Computed values

BaSc2ZnSe5 (I4/mcm) was studied in r2SCAN meta-GGA, where its energy of formation equals -1.65 eV per atom.

Within SevenNet-l3i5 (machine-learned potential), the gold rhodium oxide AuRhO<sub>2</sub> (#194) is found to have an energy of formation of -0.45 eV per atom.

the titanium hafnium germanide TiHf<sub>2</sub>Ge<sub>6</sub> (#21) was studied in optPBE-vdW, where its energy of formation equals -0.37 eV per atom.

the zinc zirconium oxide Zn<sub>2</sub>Zr<sub>3</sub>O<sub>8</sub> (#12) was studied in SevenNet-0 (machine-learned potential), where its energy of formation equals -2.63 eV per atom.

Within DFT (PBEsol), GeSi<sub>3</sub>TaTi (#5) is found to have an energy of formation of -0.56 eV per atom.

the rubidium indium bromide RbInBr<sub>6</sub> (#1) was studied in DFT (PBEsol), where its energy of formation equals -1.03 eV per atom.

Within DFT-LDA, Br<sub>2</sub>Cl<sub>4</sub>Cs<sub>2</sub>Pb (#139) is found to have an energy of formation of -1.57 eV per atom.

Within r2SCAN meta-GGA, the magnesium palladium silicide Mg<sub>2</sub>Pd<sub>3</sub>Si (#166) is found to have an energy of formation of -0.69 eV per atom.

Within r2SCAN+D3(BJ)-ATM, intermetallic LaY<sub>2</sub>Ga (#123) is found to have an energy of formation of -0.35 eV per atom.

the titanium nickel silicide TiNiSi (#216) was studied in DFT-LDA, where its energy of formation equals -0.85 eV per atom.

the gold aluminum sulfide AuAlS<sub>2</sub> (#166) was studied in PET-OMat-S+D3(BJ) (machine-learned potential), where its energy of formation equals -0.82 eV per atom.

Mo2O3 (R-3c) was studied in DFT-LDA (remark: doubtful: it includes the strain energy of another functional's geometry), where its energy of formation equals -2.17 eV per atom.